Simulation summary

vacancy-ordered double perovskite PdRb2Br6(110) surface (outermost layer 2 Br, subsurface Rb2PdBr2, from the bulk band edges) was studied in r2SCAN+rVV10, where its valence band maximum below the vacuum level equals 6.79 eV. Within r2SCAN with HSE06 band edges, a K substitutional on Ba (K_{Ba}) in ReBa2LiN4 (space group P2_1/m) (2e Wyckoff site, (x, y, z) = (0.69, 0.25, 0.42)) (remark: further charges may be stable) is found to have an unpaired-spin count for q = 0 of 1 and an unpaired-spin count for q = -1 of 0.00. Ag2SrGeSi(112) surface (space group I4mm) (outermost layer Ge, subsurface SrAg2) was studied in r2SCAN, where its work function Φ equals 3.99 eV. Sc vacancy in ScSbTe3 (space group Pnma) (in the growth that favours it most) was studied in r2SCAN+rVV10 with HSE06 band edges, where its defect formation energy E^f for a mid-gap Fermi level equals 1.06 eV. A C substitutional on As (C_{As}) in skutterudite IrAs3 was studied in HSE06, where its (−1/0) defect level above the top of the valence band equals 0.00 eV and its (−1/0) defect level below the bottom of the conduction band equals 0.75 eV. Within r2SCAN, L12-ordered IrMn3(111) surface (outermost layer IrMn3, subsurface IrMn3) is found to have a specific surface energy of 1.93 J/m^2. Gd3La5O12(010) surface (space group P1) (outermost layer Gd, subsurface 2 O, from the bulk band edges) was studied in r2SCAN, where its conduction band minimum below the vacuum level equals 0.43 eV. Sc2IBr3 (space group C2/m) was studied in HSE06, where its calculated bandgap in the monolayer limit equals 0.72 eV.